At the HSE06 level, a neutral Al vacancy in YCuAl (space group P-62m) (27-atom cell, from the pure elements) (remark: doubtful: it includes the strain energy of another functional's geometry) shows a formation enthalpy of 2.18 eV.

According to r2SCAN+rVV10, a neutral Te<sub>i</sub> center in BaFeTeO<sub>6</sub> (space group P312) (27-atom cell, from the pure elements) (remark: doubtful: the run may have ended in a false, metastable or unconverged electronic or spin state) has a formation enthalpy of 2.02 eV.

According to r2SCAN+rVV10, a neutral Cr-on-Ti antisite (site 1 of 2) in AgCrTiS4 (space group P2) (28-atom cell, from the pure elements) has a formation enthalpy of 2.13 eV.

According to r²SCAN, a neutral V<sub>Mo</sub> center in MoCo<sub>2</sub>Al (space group P4/mmm) (32-atom cell, from the pure elements) has a formation enthalpy of 3.34 eV.

At the r²SCAN level, a neutral Ga vacancy (site 6 of 6) in Ga6PSb5 (space group P3m1) (36-atom cell, from the pure elements) (remark: doubtful) shows a formation enthalpy of 2.15 eV.

According to vdW-DF-cx, a neutral As<sub>Na</sub> center in NaAsS<sub>2</sub> (space group Cc) (32-atom cell, from the pure elements) (remark: doubtful: it includes the strain energy of another functional's geometry) has a formation enthalpy of 3.23 eV.

According to GGA-PBEsol, a neutral Vac<sub>W</sub> center in TiVWSi<sub>6</sub> (space group P2) (36-atom cell, from the pure elements) has a formation enthalpy of 3.12 eV.

According to N12, a neutral Sn-on-Ge antisite (site 3 of 4) in SnGeTe2 (space group Cm) (48-atom cell, from the pure elements) (remark: doubtful: it includes the strain energy of another functional's geometry) has a formation enthalpy of -0.42 eV.

According to r²SCAN, a neutral V<sub>Cs</sub> center (site 2 of 2) in Cs<sub>3</sub>As<sub>2</sub>Cl<sub>9</sub> (space group P-3m1) (28-atom cell, from the pure elements) has a formation enthalpy of 5.01 eV.

According to SevenNet-l3i5 (machine-learned potential), a neutral As-on-In antisite (next to 1 As and 3 P) in In2PAs (space group Pca21) (32-atom cell, from the pure elements) has a formation enthalpy of 0.40 eV.

At the r²SCAN level, a neutral V<sub>Ca</sub> center in CaCoGa<sub>4</sub> (space group P2<sub>1</sub>/m) (24-atom cell, from the pure elements) shows a formation enthalpy of 2.93 eV.

According to PET-OMAD-S (machine-learned potential), a neutral Sr<sub>Pd</sub> center in SrHfPd<sub>2</sub> (space group P4/mmm) (32-atom cell, from the pure elements) has a formation enthalpy of 3.42 eV.

According to r2SCAN+D4, a neutral V<sub>Br</sub> center (site 2 of 3) in Sr<sub>4</sub>BiBr<sub>5</sub> (space group C2/m) (30-atom cell, from the pure elements) (remark: doubtful: it includes the strain energy of another functional's geometry) has a formation enthalpy of 4.65 eV.

At the GGA-PBEsol level, a neutral Si vacancy in SrCoSi (space group P4/nmm) (24-atom cell, from the pure elements) shows a formation enthalpy of 3.43 eV.

At the optB86b-vdW level, a neutral F interstitial in Ba3ZrTi2O9 (space group P-3m1) (30-atom cell, from the pure elements) (remark: doubtful: it includes the strain energy of another functional's geometry) shows a formation enthalpy of 1.58 eV.

At the vdW-DF level, a neutral V<sub>Y</sub> center in Y<sub>3</sub>AgIn<sub>5</sub> (space group P31m) (27-atom cell, from the pure elements) (remark: doubtful: it includes the strain energy of another functional's geometry) shows a formation enthalpy of 1.79 eV.

At the r2SCAN+SOC level, a neutral Sb<sub>i</sub> center in InGa<sub>5</sub>Sb<sub>6</sub> (space group R3) (24-atom cell, from the pure elements) (remark: doubtful: it includes the strain energy of another functional's geometry) shows a formation enthalpy of 3.33 eV.

According to r²SCAN, a neutral V<sub>C</sub> center (next to 6 Cr) in Ti<sub>2</sub>Cr<sub>2</sub>C<sub>3</sub>N (space group R-3m) (32-atom cell, from the pure elements) (remark: doubtful: the cells may be in different spin or electronic states, so their differences needn't come from the stated change) has a formation enthalpy of -2.65 eV.

According to LDA, a neutral hafnium antisite on the tantalum site in HfTaS2Te2 (space group P3m1, No. 156) (24-atom cell, from the pure elements) (remark: doubtful: it includes the strain energy of another functional's geometry) has a formation enthalpy of -1.84 eV.

At the MACE-MPA-0 (machine-learned potential) level, a neutral V<sub>Ca</sub> center (8-fold site) in Ca<sub>3</sub>Cu<sub>2</sub>O<sub>4</sub>Br<sub>2</sub> (space group I4/mmm) (33-atom cell, from the pure elements) (remark: doubtful: it includes the strain energy of another functional's geometry) shows a formation enthalpy of 5.78 eV.

According to r²SCAN, a neutral V<sub>La</sub> center in LaPtGe<sub>2</sub> (space group P2<sub>1</sub>/m) (32-atom cell, from the pure elements) (remark: doubtful) has a formation enthalpy of 4.71 eV.

According to mBEEF, a neutral In interstitial in In4P3As (space group P3m1) (32-atom cell, from the pure elements) (remark: doubtful: it includes the strain energy of another functional's geometry) has a formation enthalpy of 2.96 eV.

At the GGA-PBEsol level, a neutral Pt<sub>Sn</sub> center in Sc<sub>2</sub>PtSn (space group P2<sub>1</sub>/m) (32-atom cell, from the pure elements) shows a formation enthalpy of -0.39 eV.

According to HSE06, a neutral Sn<sub>i</sub> center in Pb<sub>3</sub>SnS<sub>4</sub> (space group Pmm2) (32-atom cell, from the pure elements) (remark: doubtful: it includes the strain energy of another functional's geometry) has a formation enthalpy of 3.15 eV.

According to vdW-DF-cx, a neutral Ni<sub>Ir</sub> center in IrRh<sub>2</sub>NiAl<sub>4</sub> (space group R-3m) (32-atom cell, from the pure elements) (remark: doubtful: it includes the strain energy of another functional's geometry) has a formation enthalpy of 0.67 eV.

According to HSE06, a neutral Au<sub>Rh</sub> center in Sc<sub>3</sub>RhAu<sub>2</sub> (space group P4/mmm) (24-atom cell, from the pure elements) (remark: doubtful: it includes the strain energy of another functional's geometry) has a formation enthalpy of 0.99 eV.

At the r2SCAN+SOC level, a neutral V<sub>Zr</sub> center in ZrAg<sub>2</sub>In (space group Fm-3m) (32-atom cell, from the pure elements) (remark: doubtful) shows a formation enthalpy of 0.37 eV.

At the GGA-PBEsol level, a neutral P vacancy (5-fold site) in Sr2ScPd7P3 (space group I-4m2) (26-atom cell, from the pure elements) shows a formation enthalpy of 2.71 eV.

At the HSE06 level, a neutral V<sub>H</sub> center (12-fold site) in Ba<sub>2</sub>CdH<sub>6</sub> (space group I4/mmm) (45-atom cell, from the pure elements) (remark: doubtful: it includes the strain energy of another functional's geometry) shows a formation enthalpy of 1.12 eV.

According to GGA-PBEsol, a neutral Ni vacancy in V2CoNiSi2 (space group R-3m) (24-atom cell, from the pure elements) has a formation enthalpy of 0.49 eV.

According to GAM, a neutral Si-on-Co antisite in ThCr2Si2-type SrCo2Si2 (space group I4/mmm) (25-atom cell, from the pure elements) (remark: doubtful: it relaxed to a cell whose proportions differ from the given one's by over 8%) has a formation enthalpy of 0.06 eV.

According to r2SCAN+D3(BJ)-ATM, a neutral Te vacancy (site 1 of 6) in HgZnTe2 (space group P1) (24-atom cell, from the pure elements) has a formation enthalpy of 1.85 eV.